r2SCAN+rVV10 gives bis(ethylcyclopentadienyl)ruthenium adsorbed on a full inhibitor layer of dichlorodimethylsilane (bound by SiMe2Cl2 → SiC2H6Cl* + Cl*; 1.7 per nm²), less one molecule per cell, on clean (100) surface of TiN (1.78 nm² cell) (remark: not checked against measurements) a molecular E_ads, negative for exothermic adsorption of -1.40 eV.

rev-vdW-DF2//r2SCAN+rVV10 gives tricarbonyl(trimethylenemethane)ruthenium adsorbed on a full inhibitor layer of thiophene (bound by thiophene → C4H4S*; 2.5 per nm²) on Ru (0001), bare (1.57 nm² cell) (remark: not checked against measurements) a molecular E_ads, negative for exothermic adsorption of -0.70 eV.

r2SCAN+rVV10 predicts that tetrakis(dimethylamido)hafnium adsorbed on amorphous HfO2 with 6.7 OH per nm² (1.19 nm² cell) (remark: not checked against measurements; includes a rearrangement of the surface; one patch of a glass that a learned potential made) has a molecular E_ads, negative for exothermic adsorption of -2.07 eV.

r2SCAN+rVV10 predicts that (cyclopentadienyl)tris(dimethylamido)hafnium adsorbed on a full inhibitor layer of pyrrole (bound by pyrrole → C4H4N* + ½ H2; 4.7 per nm²) on W (110), bare (1.48 nm² cell) (remark: not checked against measurements) has a molecular E_ads, negative for exothermic adsorption of -1.06 eV.

r2SCAN+rVV10 gives MoCl5 adsorbed on a full inhibitor layer of ethanol (bound by EtOH + OH* → C2H5O* + H2O; 3.4 per nm²), less one molecule per cell, on amorphous SiO2 with 4.1 OH per nm² (1.45 nm² cell) (remark: not checked against measurements; one patch of a glass that a learned potential made; the slab has a lower form) a molecular E_ads, negative for exothermic adsorption of -1.08 eV.

rev-vdW-DF2//r2SCAN+rVV10 gives pinacolborane adsorbed on amorphous Al2O3 with 7.2 OH per nm² (1.11 nm² cell) (remark: not checked against measurements; includes a surface proton's move; one patch of a glass that a learned potential made; the slab has a lower form) a molecular E_ads, negative for exothermic adsorption of -1.08 eV.

rev-vdW-DF2//r2SCAN+rVV10 predicts that trimethylaluminium adsorbed on a full inhibitor layer of acetic acid (bound by AcOH → C2H3O2* + ½ H2; 6.7 per nm²) on bare Cu(111) (1.48 nm² cell) (remark: not checked against measurements) has a molecular E_ads, negative for exothermic adsorption of -0.33 eV.

ωB97M-V//r2SCAN+rVV10 gives tris(tert-butoxy)(hydroxy)silane adsorbed on a-Si3N4 with an areal density of 4.3 per nm² for NH2 and 4.3 per nm² for NH (1.16 nm² cell) (remark: not checked against measurements; crowded by its periodic images; one patch of a glass that a learned potential made; the slab has a lower form) a molecular E_ads, negative for exothermic adsorption of -1.52 eV.